DFT results

We ran PET-OMat-S (machine-learned potential) on a neutral vacancy on the As sublattice (VAs) (7-fold site) in Ba2Cd2As3 (C2/m, no. 12) (42-atom cell, μi = μi(pure element)) and found that its formation energy is 1.88 eV.
When a neutral interstitial H atom (H_i) in MgCd3Zn2O6 (Cm, no. 8) (24-atom cell, μi = μi(pure element)) is calculated with DFT-PBEsol, the formation energy is 0.02 eV.
We ran MS-PBEl on a neutral Cu interstitial in TaWSSe3 (P-3m1) (36-atom cell, from the pure elements) (remark: doubtful: it includes the strain energy of another functional's geometry) and found that its formation energy is 1.00 eV.
We ran DFT (r2SCAN) on a neutral Mg antisite on the Zr site (MgZr) in MgZr3N (Pm-3m, no. 221) (35-atom cell, μi = μi(pure element)) and found that its formation energy is 0.96 eV.
We ran MS-PBEl on a neutral vacancy on the W sublattice (VW) (next to 6 Mo and 2 W) in ordered NbW2.5Mo2.5 (C2/m, no. 12) (36-atom cell, μi = μi(pure element)) (remark: doubtful: it includes the strain energy of another functional's geometry) and found that its formation energy is 4.31 eV.
When a neutral vacancy on the Si sublattice (VSi) in La2Cu3Si (P63/mmc, no. 194) (36-atom cell, μi = μi(pure element)) is calculated with r2SCAN+SOC (remark: doubtful: it includes the strain energy of another functional's geometry), the formation energy is 2.66 eV.
When a neutral Al vacancy in Ag6Al (R-3) (28-atom cell, Al-rich) is calculated with DFT-PBEsol, the formation energy is 1.49 eV.
When a neutral F interstitial in Ag5InF8 (I-4) (28-atom cell, from the pure elements) is calculated with SCAN+rVV10 (remark: doubtful: it includes the strain energy of another functional's geometry), the formation energy is -0.96 eV.
When a neutral vacancy on the Se sublattice (v_Se) in a sheet of VSe2 (36-site supercell, μ_V at the V-rich limit) is calculated with PET-OMat-S (machine-learned potential), the formation energy is 0.66 eV.
When a neutral Al antisite on the As site (AlAs) (next to 1 Al, 1 Ga and 2 In) in In2GaAl3As6 (P31m, no. 157) (36-atom cell, μi = μi(pure element)) is calculated with DFT (r2SCAN) (remark: doubtful), the formation energy is 2.95 eV.
We ran hybrid DFT (HSE06) on a neutral Cu antisite on the Al site (CuAl) (site 1 of 4) in Co3Cu3Al8 (P-1, no. 2) (28-atom cell, μi = μi(pure element)) (remark: doubtful: it includes the strain energy of another functional's geometry) and found that its formation energy is 1.35 eV.
When a neutral vacancy on the S sublattice (VS) (next to 5 Ca and 1 Sr) in ordered Sr0.2Ca0.8S (C2/m, no. 12) (30-atom cell, μi = μi(pure element)) is calculated with BLYP (remark: doubtful: it includes the strain energy of another functional's geometry), the formation energy is 5.43 eV.
We ran r2SCAN+rVV10 on a neutral vacancy on the Pt sublattice (VPt) (6-fold site) in La3Rh2Pt7 (C2/m, no. 12) (36-atom cell, μi = μi(pure element)) and found that its formation energy is 2.23 eV.
When a neutral vacancy on the In sublattice (VIn) (next to 4 Pt) in BaPtIn3 (P4/nmm, no. 129) (30-atom cell, μi = μi(pure element)) is calculated with hybrid DFT (HSE06) (remark: doubtful: it includes the strain energy of another functional's geometry), the formation energy is 2.21 eV.
When a neutral B interstitial in Y6C3Se2 (C2/m) (33-atom cell, from the pure elements) is calculated with PET-OMAD-S (machine-learned potential), the formation energy is 0.76 eV.
When a neutral S vacancy in Rb4SSe (P4/mmm) (48-atom cell, from the pure elements) is calculated with DFT (r2SCAN), the formation energy is 4.19 eV.
When a neutral vacancy on the F sublattice (VF) in Fr5HF4 (I4/m, no. 87) (30-atom cell, μi = μi(pure element)) is calculated with hybrid DFT (HSE06), the formation energy is 5.82 eV.
When a neutral vacancy on the Sr sublattice (VSr) (16-fold site) in Sr3PtPd8 (C2/m, no. 12) (36-atom cell, μi = μi(pure element)) is calculated with hybrid DFT (HSE06) (remark: doubtful: it includes the strain energy of another functional's geometry), the formation energy is 3.22 eV.
When a neutral Nb vacancy (site 1 of 2) in TaNb5Ir2 (P-4m2) (32-atom cell, from the pure elements) is calculated with SOGGA (remark: doubtful: it includes the strain energy of another functional's geometry), the formation energy is 3.75 eV.
We ran DFT (r2SCAN) on a neutral Nb-on-Ba antisite (site 1 of 2) in Ba3NbTi2O9 (P-3m1) (30-atom cell, from the pure elements) and found that its formation energy is 5.71 eV.
We ran SOGGA on a neutral Ba vacancy (site 2 of 2) in Ba3Ti2PbO9 (P-3m1) (30-atom cell, from the pure elements) (remark: doubtful: it includes the strain energy of another functional's geometry) and found that its formation energy is 9.08 eV.
We ran SevenNet-l3i5+D3(BJ) (machine-learned potential) on a neutral S-on-In antisite (next to 1 Ga and 3 Se) in a sheet of In3GaSe3S (32-atom cell, from the pure elements) and found that its formation energy is 1.68 eV.
When a neutral Pt antisite on the Pd site (PtPd) (5-fold site) in Ca2PtPd3Al4 (P-4m2, no. 115) (30-atom cell, μi = μi(pure element)) is calculated with hybrid DFT (HSE06) (remark: doubtful: it includes the strain energy of another functional's geometry), the formation energy is -0.78 eV.
We ran DFT-PBEsol on a neutral Bi antisite on the Te site (BiTe) (site 3 of 3) in Sn4BiTe5 (R-3m, no. 166) (30-atom cell, μi = μi(pure element)) (remark: doubtful: it relaxed to a cell whose proportions differ from the given one's by over 8%) and found that its formation energy is 0.22 eV.